compound	space group	system	theory	remark	result	experiment
CaMgF4	P4/mmm	Ag_Ca center, 1 of 4 replaced	PBE	-	total magnetization of the cell 1 μ_B; largest on-site spin moment 0.565 μ_B	-
rhombohedral Sb2Se3	R-3m	2D sheet, 1L	HSE06	-	electron affinity (EA) 4.69 eV	Sb2Se3 (Pnma): electron affinity = 4.15 eV
BP	Imm2	V_P (q = 0) center, -1.2% biaxial (110) strain, 32-atom supercell, P-rich conditions	PBEsol	-	E_form 5.86 eV	-
ordered MoSe0.75S1.25	Cm	-	r2SCAN+D3(BJ)	-	a-axis lattice constant 25.83 Å; cell length b 3.218 Å; unit-cell edge length c 5.565 Å	-
Ti2N2ClBr	Pmm2	-	PBE+D3(BJ)	doubtful	electron band mass 0.32 m0	-
(11-20)-oriented HgSnCO surface	R3m	10.9 Å thick	WC	doubtful: it includes the strain energy of another functional's geometry	surface energy 1.45 J m-2	-
(001)-oriented CoCu3 surface	Cmcm	5.3 Å thick	r2SCAN	-	DOS near E_F (about ±0.2 eV) 0.508 states/eV per atom; spin polarisation of the electronic states near the Fermi level -34.21 %; largest on-site spin moment 1.977 μ_B	-
(110)-oriented ordered InP0.5As0.5 surface	I-42d	6.3 Å thick	PBEsol	-	surface energy 0.66 J m-2	-
(110)-oriented rock salt MgTe surface	-	8.4 Å thick	PBEsol	-	surface energy 0.52 J m-2	-
Au2Bi	Fd-3m	V_Bi (q = 0) center, Au-rich limit, 24-atom supercell	PBE	doubtful	E_form 1.42 eV	-
(001)-oriented alpha-NaVO3 surface	-	5.6 Å thick	PBE	-	mean NN distance 1.817 Å; slab thickness d between the centres of the outermost atoms 6.024 Å; shortest interatomic distance 1.611 Å	-
(0001)-oriented ilmenite-type MgGeO3 surface	-	13.8 Å thick	r2SCAN	-	ionization potential 6.12 eV	-